When the (110) surface of V8Ru (I4/mmm) (6.3 Å film) is calculated with HSE, the electron work function is 4.97 eV.